DFT results

We ran DFT-r2SCAN on orthorhombic CrFe3B2 in Fmm2 and found that its cell volume per atom is 9 Å³ per atom.